Simulation summary

hcp Ir (space group P63/mmc, No. 194), +3.6% (11-20) biaxial strain, out-of-plane dimension fixed; GFN1-xTB (tight binding); lowest zone-center optical phonon frequency (negative if imaginary): 22.69 1/cm
MgSc2GeN4 (space group I-42m, No. 121); PBEsol; lowest zone-center optical phonon frequency (negative if imaginary): 225.9 1/cm; average ε∞: 6.031; static refractive index n(0) averaged over directions: 2.456; birefringence (ne − no): 0.029
H2HgNCl (space group Pmma, No. 51); r²SCAN+D3(BJ); lowest zone-center optical phonon frequency (negative if imaginary): 45.27 1/cm
double perovskite Ba2YSbO6; PET-OMAD-S (machine-learned potential); lowest zone-center optical phonon frequency (negative if imaginary): -47.36 1/cm
K2TiO3 (space group Imm2, No. 44); r²SCAN; lowest zone-center optical phonon frequency (negative if imaginary): 118.6 1/cm; average κL at 300 K: 4.605 W/m·K; isotopically pure lattice thermal conductivity κ_pure at 300 K, averaged over x, y and z: 4.621 W/m·K
In2Ga2P3As (space group P-4m2, No. 115); GFN1-xTB (tight binding); lowest zone-center optical phonon frequency (negative if imaginary): 32.95 1/cm
Nb5Zn (space group Cmmm, No. 65); r²SCAN; lowest zone-center optical phonon frequency (negative if imaginary): 101.9 1/cm
Cs2ZrBr5I (space group I4mm, No. 107), +1.6% (100) biaxial strain, out-of-plane dimension fixed; r²SCAN; lowest zone-center optical phonon frequency (negative if imaginary): 18.28 1/cm; average ε∞: 3.215; static refractive index n(0) averaged over directions: 1.793
BaSr2NiSi2O8 (space group P-3m1, No. 164); MACE-MPA-0 (machine-learned potential); lowest zone-center optical phonon frequency (negative if imaginary): -51.67 1/cm
Sr2SnI6 (space group C2/m, No. 12), +3% (001) biaxial strain, out-of-plane dimension fixed; HSE06+D3(BJ); lowest zone-center optical phonon frequency (negative if imaginary): 17.23 1/cm
CaPt2Zn3 (space group P6/mmm, No. 191); PET-MAD-S 1.6 (machine-learned potential); lowest zone-center optical phonon frequency (negative if imaginary): 85.35 1/cm
MoCuAl4 (space group P4/mmm, No. 123); EAM (force field) (remark: doubtful: it relaxed to a cell whose proportions differ from the given one's by over 8%); lowest zone-center optical phonon frequency (negative if imaginary): 76.69 1/cm